DFT results

compound & symmetry & case & method & remark & result \\
\hline
A-La$_{2}$O$_{3}$ & - & substitutional Zn on the La site, total magnetic moment 2 μB for q = +1 and 1 μB for q = 0 & DD-r²SCAN & the same atoms are lower as another defect; from an extrapolated curve; such values missed their lab check & E(q = +1, R$_{eq}$ of q = 0) − E(q = +1, R$_{eq}$ of q = +1) 1.06 eV; Huang–Rhys factor in charge state +1, starting from the geometry of charge state 0 39 \\
beta-Si3N4 & P63/m & Mg on Si's site next to a vacancy of N, on the N site with 3 Si neighbours at a mean 1.73 Å, net spin 1 μB at charge 0 and 0 μB at charge -1 & r2SCAN & one charge is never the lowest (negative U); from an extrapolated curve; such values missed their lab check & E(q = 0, R$_{eq}$ of q = -1) − E(q = 0, R$_{eq}$ of q = 0) 1.16 eV; Huang–Rhys factor in charge state 0, starting from the geometry of charge state -1 31 \\
wurtzite AlN & - & N-on-Al antisite defect, total magnetic moment 1 μB for q = +1 and 0 μB for q = 0 & r2SCAN & such values missed their lab check & E(q = +1, R$_{eq}$ of q = 0) − E(q = +1, R$_{eq}$ of q = +1) 1.42 eV; E(q = 0, R$_{eq}$ of q = +1) − E(q = 0, R$_{eq}$ of q = 0) 0.89 eV \\
monoclinic HfO$_{2}$ & - & substitutional Tc on the Hf site, total magnetic moment 1 μB for q = -2 and 0 μB for q = -3 & DD-r²SCAN & one charge is never the lowest (negative U); a lower electronic state was found; such values missed their lab check & E(q = -2, R$_{eq}$ of q = -3) − E(q = -2, R$_{eq}$ of q = -2) 1.59 eV; E(q = -3, R$_{eq}$ of q = -2) − E(q = -3, R$_{eq}$ of q = -3) 1.36 eV \\
monoclinic ZrO$_{2}$ & - & substitutional S on the O site, at the O site with 3 Zr neighbors (average distance 2.09 Å), spin moment 0 μB in the +6 charge state and 1 μB in the +5 charge state, with the +5 charge state in a metastable structure & HSE06 & it has rearranged away from the named sites; one charge is never the lowest (negative U); an unsure charge correction; such values missed their lab check & E(q = +6, R$_{eq}$ of q = +5) − E(q = +6, R$_{eq}$ of q = +6) 0.95 eV; Huang–Rhys factor in charge state +6, starting from the geometry of charge state +5 19; ħω_eff, charge state q = +6, along the +6/+5 configuration coordinate 42 meV; ħω_eff, charge state q = +5, along the +6/+5 configuration coordinate 39 meV \\
4H-SiC & P6$_{3}$mc, No. 186 & substitutional S on the Si site, Si site with quasi-cubic stacking, spin magnetic moments of 0 μB in the 0 charge state and 1 μB in the -1 charge state, with the 0 state in a metastable atomic configuration & r2SCAN & such values missed their lab check & E(q = 0, R$_{eq}$ of q = -1) − E(q = 0, R$_{eq}$ of q = 0) 0.47 eV; Huang–Rhys factor in charge state 0, starting from the geometry of charge state -1 6.1; ħω_eff, charge state q = 0, along the 0/-1 configuration coordinate 72 meV; ħω_eff, charge state q = -1, along the 0/-1 configuration coordinate 64 meV; PL FWHM (0 K, hole capture, initial charge -1) 0.43 eV \\
c-Si & - & Zn–vacancy defect pair (Zn$_\text{Si}$–V$_\text{Si}$), total magnetic moment 0 μB for q = 0 and 1 μB for q = -1 & HISS & it has rearranged away from the named sites; such values missed their lab check & E(q = 0, R$_{eq}$ of q = -1) − E(q = 0, R$_{eq}$ of q = 0) 0.10 eV; E(q = -1, R$_{eq}$ of q = 0) − E(q = -1, R$_{eq}$ of q = -1) 0.32 eV \\
α-GaN & - & Pt in an interstitial position, total magnetic moment 0 μB for q = +4 and 1 μB for q = +3 & r2SCAN & one charge is never the lowest (negative U); one charge would lose its carrier to a band; such values missed their lab check & E(q = +4, R$_{eq}$ of q = +3) − E(q = +4, R$_{eq}$ of q = +4) 0.78 eV; Huang–Rhys factor in charge state +4, starting from the geometry of charge state +3 21; ħω_eff, charge state q = +4, along the +4/+3 configuration coordinate 32 meV; E(q = +3, R$_{eq}$ of q = +4) − E(q = +3, R$_{eq}$ of q = +3) 0.87 eV; Huang–Rhys factor in charge state +3, starting from the geometry of charge state +4 25; ħω_eff, charge state q = +3, along the +4/+3 configuration coordinate 31 meV \\
alpha-quartz SiO2 & P3221 & Cu on Si's site, net spin 2 μB at charge -1 and 1 μB at charge -2 & DD-r²SCAN & such values missed their lab check & E(q = -1, R$_{eq}$ of q = -2) − E(q = -1, R$_{eq}$ of q = -1) 1.22 eV; Huang–Rhys factor in charge state -1, starting from the geometry of charge state -2 28; ħω_eff, charge state q = -1, along the -1/-2 configuration coordinate 36 meV; E(q = -2, R$_{eq}$ of q = -1) − E(q = -2, R$_{eq}$ of q = -2) 1.22 eV; Huang–Rhys factor in charge state -2, starting from the geometry of charge state -1 29; ħω_eff, charge state q = -2, along the -1/-2 configuration coordinate 33 meV \\
InGaZnO$_{4}$ & P2/m, No. 10 & O vacancy, cations ordered, O site, first shell of 3 In + 1 Zn with mean distance 2.12 Å, m$_{tot}$ = 0 μB at q = +2 and 1 μB at q = +1, metastable (not lowest-energy) state at q = +2 & DD-r²SCAN & one charge is never the lowest (negative U); such values missed their lab check & E(q = +2, R$_{eq}$ of q = +1) − E(q = +2, R$_{eq}$ of q = +2) 1.06 eV; Huang–Rhys factor in charge state +2, starting from the geometry of charge state +1 46; ħω_eff, charge state q = +2, along the +2/+1 configuration coordinate 19 meV; ħω_eff, charge state q = +1, along the +2/+1 configuration coordinate 19 meV; PL FWHM (0 K, hole capture, initial charge +1) 0.43 eV \\
alpha-Al$_{2}$O$_{3}$ & - & substitutional P on the O site, total magnetic moment 0 μB for q = +7 and 1 μB for q = +6 & DD-r²SCAN & it has rearranged away from the named sites; one charge is never the lowest (negative U); the same atoms are lower as another defect; an unsure charge correction; such values missed their lab check & E(q = +7, R$_{eq}$ of q = +6) − E(q = +7, R$_{eq}$ of q = +7) 1.93 eV; Huang–Rhys factor in charge state +7, starting from the geometry of charge state +6 34; ħω_eff, charge state q = +7, along the +7/+6 configuration coordinate 50 meV; E(q = +6, R$_{eq}$ of q = +7) − E(q = +6, R$_{eq}$ of q = +6) 1.73 eV; Huang–Rhys factor in charge state +6, starting from the geometry of charge state +7 32; ħω_eff, charge state q = +6, along the +7/+6 configuration coordinate 46 meV \\
diamond-cubic Ge & - & single vacancy, total magnetic moment 2 μB for q = -2 and 1 μB for q = -3 & HSE06 & the spin is unsure; such values missed their lab check & E(q = -2, R$_{eq}$ of q = -3) − E(q = -2, R$_{eq}$ of q = -2) 0.05 eV; Huang–Rhys factor in charge state -2, starting from the geometry of charge state -3 6.0; ħω_eff, charge state q = -2, along the -2/-3 configuration coordinate 8 meV; E(q = -3, R$_{eq}$ of q = -2) − E(q = -3, R$_{eq}$ of q = -3) 0.07 eV; Huang–Rhys factor in charge state -3, starting from the geometry of charge state -2 5.9; ħω_eff, charge state q = -3, along the -2/-3 configuration coordinate 11 meV \\
beta-Ga$_{2}$O$_{3}$ & C2/m, No. 12 & substitutional As on the O site, at the O site with 3 Ga neighbors (average distance 1.87 Å), spin moment 1 μB in the +2 charge state and 0 μB in the +1 charge state, with the +2 charge state in a metastable structure & HSE06 & one charge is never the lowest (negative U); such values missed their lab check & E(q = +2, R$_{eq}$ of q = +1) − E(q = +2, R$_{eq}$ of q = +2) 1.00 eV; Huang–Rhys factor in charge state +2, starting from the geometry of charge state +1 30; ħω_eff, charge state q = +2, along the +2/+1 configuration coordinate 26 meV; E(q = +1, R$_{eq}$ of q = +2) − E(q = +1, R$_{eq}$ of q = +1) 1.24 eV; Huang–Rhys factor in charge state +1, starting from the geometry of charge state +2 34; ħω_eff, charge state q = +1, along the +2/+1 configuration coordinate 31 meV \\
ordered Hf$_{0.5}$Zr$_{0.5}$O$_{2}$ & Pc, No. 7 & substitutional W on the Hf site, total magnetic moment 2 μB for q = 0 and 3 μB for q = -1 & DD-r²SCAN & from an extrapolated curve; such values missed their lab check & E(q = -1, R$_{eq}$ of q = 0) − E(q = -1, R$_{eq}$ of q = -1) 1.35 eV; Huang–Rhys factor in charge state -1, starting from the geometry of charge state 0 52 \\
Si$_{2}$N$_{2}$O & Cmc2$_{1}$, No. 36 & N vacancy, total magnetic moment 0 μB for q = -1 and 1 μB for q = -2 & HISS & such values missed their lab check & E(q = -1, R$_{eq}$ of q = -2) − E(q = -1, R$_{eq}$ of q = -1) 1.01 eV; Huang–Rhys factor in charge state -1, starting from the geometry of charge state -2 16; ħω_eff, charge state q = -1, along the -1/-2 configuration coordinate 54 meV; E(q = -2, R$_{eq}$ of q = -1) − E(q = -2, R$_{eq}$ of q = -2) 0.96 eV; Huang–Rhys factor in charge state -2, starting from the geometry of charge state -1 15; ħω_eff, charge state q = -2, along the -1/-2 configuration coordinate 54 meV \\